formula & symmetry & case & functional & remark & result \\
\hline
a-SiO₂ with a surface OH coverage of 4.1 per nm² & - & tetrakis(dimethylamido)zirconium adsorbed on a full inhibitor layer of bis(dimethylamino)dimethylsilane (bound by SiMe2(NMe2)2 + H* → SiC4H12N* + C2H7N; 2.1 per nm²), less one molecule per cell,, 1.45 nm² cell & r2SCAN+rVV10 & one patch of a glass that a learned potential made; the reference layer relaxed to a lower form; the slab has a lower form & shortest distance from the molecule's H to the surface's O 2.41 Å; Δz of the precursor's Zr from the undisturbed layer's top heavy atom, positive above it 0.4 Å; net Bader charge of the adsorbed molecule 0.02 e \\
diamond cubic Si & Fd-3m & - & r2SCAN+rVV10 & - & percentage deviation of the relaxed volume from the rev-vdW-DF2 result -1.2 % \\